Computed values

crystal & space group & functional & result \\
\hline
Y$_{4}$NSeS$_{2}$ & P2/m & DFT-r2SCAN & main component V$_{zz}$ of the EFG tensor at N -0.66 ×10²¹ V/m²; asymmetry parameter η of the N EFG tensor 0.17; absolute value of the nuclear quadrupole coupling constant of nitrogen 0.324 MHz; highest pure quadrupole resonance frequency of nitrogen 0.257 MHz; main component V$_{zz}$ of the EFG tensor at Se 3.64 ×10²¹ V/m²; asymmetry parameter η of the Se EFG tensor 0.74 \\
intermetallic Ti$_{4}$MnPt$_{5}$ & Pmmm & DFT-r2SCAN & intraband plasma frequency 4.64 eV; square root of the mean-square Fermi velocity 4.58 ×10⁵ m/s; product of resistivity and mean free path 11.4 ×10⁻¹⁶ Ω m²; minimum plasma frequency 2.95 eV; plasma frequency along the direction where it is highest 5.91 eV; resistivity × MFP along the best axis 7.44 ×10⁻¹⁶ Ω m² \\
Tl8I4Br3F & C2/m & r²SCAN+rVV10 & hull distance 60 meV/atom; cohesive energy 2.77 eV atom⁻¹; density ρ 6.80 g/cc; formation energy with SOC -0.813 eV atom⁻¹ \\
Mn$_{2}$O(PO$_{4}$) & C2/c & r²SCAN+U & mean atomic volume 11.3 Å³/atom \\